DFT results

Formula  Symmetry  Case  Method  Remark  Result
cubic purple gold (AuAl2)  Fm-3m, No. 225  CaF2-type, under pure shear stress on (111) along [11-2]  RPBE  the same calculation in r2SCAN missed its lab check; in r2SCAN an instability sets in before the peak  ideal shear strength (first maximum of the true stress) 7.29 GPa
hexagonal silicon (Si)  P6_3/mmc, No. 194  hexagonal-diamond structure, in shear on (0001) along [1-100], other stresses relaxed  HSE06 on r2SCAN geometries  the same calculation in r2SCAN missed its lab check  ideal shear strength (estimated at the r2SCAN peak strain) 11.0 GPa
hexagonal palladium silicide (Pd2Si)  P-62m, No. 189  structure type Fe2P, shear plane (11-20), shear direction [0001], other σ_ij = 0  DFT-PBEsol  the same calculation in r2SCAN missed its lab check  ideal shear strength (first maximum of the true stress) 12.9 GPa
tetragonal zirconium trialuminide (ZrAl3)  I4/mmm, No. 139  D0_23, relaxed (001)[110] shear  DFT-r2SCAN  this method missed its lab check  ideal shear strength (first maximum of the true stress) 13.6 GPa; ideal-strength-to-shear-modulus ratio 0.146